DFT results

| Crystal | Symmetry | Functional | Density of states at the Fermi level [per eV per atom] |
|---|---|---|---|
| La₂RuPt₃Ga₄ | No. 115 | r2SCAN | 0.48 |